pristine Ru(0001), reaction [C4H9N]H* + Hf(NMe2)4 → [C4H9N]Hf(NMe2)3* + HNMe2 (Hf(NMe2)4 = tetrakis(dimethylamido)hafnium) at a full inhibitor layer of butylamine (bound by BuNH2 → C4H10N* + ½ H2; 2.5 per nm²), slab cell with a surface area of 1.57 nm²
functional: r²SCAN+rVV10
remark: not checked against measurements
energy change of reaction from isolated reactants to adsorbed products: -0.38 eV

reaction Mo((CH3)3CN)2(N(CH3)2)* → Mo((CH3)3CN)2* + N(CH3)2* on Mo(321)
functional: r²SCAN+rVV10//rev-vdW-DF2
remark: this method puts whole depositions too far uphill
ΔE of reaction with adsorbates at infinite separation: -1.34 eV

amorphous SiO2 with 4.1 OH per nm², reaction O-H* + AlMe2(OiPr) → O-AlMe(OiPr)* + CH4 (AlMe2(OiPr) = isopropoxodimethylaluminium) at a full inhibitor layer of (dimethylamino)trimethylsilane (bound by SiMe3(NMe2) + H* → SiC3H9* + C2H7N; 2.8 per nm²), less one molecule per cell,, 1.45 nm² cell
functional: optB88-vdW//r²SCAN+rVV10
remark: not checked against measurements; one patch of a glass that a learned potential made; the separated products may be too high; the slab has a lower form
overall energy change of reaction from isolated reactants to isolated products: -2.13 eV